First-principles data

Calculations on NbPt3 [I4/mmm] with HSE06 yield a density of states within about 0.4 eV of the Fermi energy of 0.370 states/eV per atom. With HSE06, we obtain for In substituting for Au in BaMg2AuSi [I4mm] (1 in 5) a density of states within about 0.4 eV of the Fermi energy of 0.330 states/eV per atom. With HISS, we obtain for a neutral Nb-on-Ti antisite (site 1 of 4) in HfTi4NbN6 [P4mm] (48-atom cell) a density of states within about 0.4 eV of the Fermi energy of 0.309 states/eV per atom. Calculations on In3Au [Fm-3m] with PBEsol yield a density of states within about 0.4 eV of the Fermi energy of 0.409 states/eV per atom and a maximum zone-centre vibrational frequency of the computational cell of 100.3 1/cm. With HISS, we obtain for Sc substituting for Yb in YbNiAl [P31m] (1 in 9) a density of states within about 0.4 eV of the Fermi energy of 0.492 states/eV per atom. With optB88-vdW, we obtain for NbPdSi [Pnma, #62] a density of states within about 0.4 eV of the Fermi energy of 0.571 states/eV per atom. Calculations on a neutral Zr vacancy (next to 3 C and 3 N) in HfZrCN [P3m1] (32-atom cell) with PBEsol yield a density of states within about 0.4 eV of the Fermi energy of 0.327 states/eV per atom. With r²SCAN, we obtain for Pd at the Fe position in L12 Fe$_3$Ga (1 out of 24) a density of states within about 0.4 eV of the Fermi energy of 0.436 states/eV per atom, a degree of spin polarisation around E$_F$ of -46.40 %, a total spin magnetic moment of the cell of 55.95 Bohr magnetons and a largest single-site spin moment (m$_{max}$) of 2.604 Bohr magnetons. Calculations on Au at the Pd position in Hf$_4$IrPd [P4/mcc, #124] (1 out of 4) with r²SCAN yield a density of states within about 0.4 eV of the Fermi energy of 1.013 states/eV per atom. With rMS-RPBEl, we obtain for Pt$_3$In$_2$ [P6$_3$/mmc, #194] a density of states within about 0.4 eV of the Fermi energy of 0.229 states/eV per atom. Calculations on Ni substituting for Al (14-fold site) in Ru2PtAl3 [Cmmm] (1 in 12) with HSE06 yield a density of states within about 0.4 eV of the Fermi energy of 0.248 states/eV per atom. Calculations on a two-dimensional (2D) nanosheet of NbGeTe$_4$ with PBEsol yield a density of states within about 0.4 eV of the Fermi energy of 0.383 states/eV per atom.